Calculated properties

Calculations on Ti$_{3}$Pt$_{3}$Al$_{2}$ [P6$_{3}$/mcm, no. 193] with r²SCAN yield a 3d-projected electron count per Ti site in the occupied bands of 2.8, an occupied Ti 3d band center relative to the Fermi level of -2.00 eV, a 5d-projected electron count per Pt site in the occupied bands of 8.9, an occupied Pt 5d band center relative to the Fermi level of -4.40 eV, a 3p-projected electron count per Al site in the occupied bands of 2.5 and an occupied Al 3p band center relative to the Fermi level of -4.31 eV.